[r2SCAN meta-GGA] amorphous phase of InGaZnO4 (270 K/ps quench), Zn atom (bonded to 5 O; 2.54 Å from the defect) at interstitial H (charge -1; as a hydroxyl; nearest metals Ga at 2.3 Å, Ga at 2.3 Å, Zn at 2.4 Å, Zn at 2.5 Å and In at 3.2 Å) (remark: not checked against measurements; a learned potential made the glass; metals trap two of the electrons, and in HSE06 such forms are almost never as stable as charge +1; includes a lasting rearrangement of the glass; without the cell's charged background, about 0.2 eV higher per unit of positive charge; with the core hole its sign may differ): initial-state Zn 1s binding-energy shift (relative to its element's mean in the defect-free film) = 0.18 eV, initial-state Zn 1s binding-energy shift (relative to the same atom without the defect) = 0.56 eV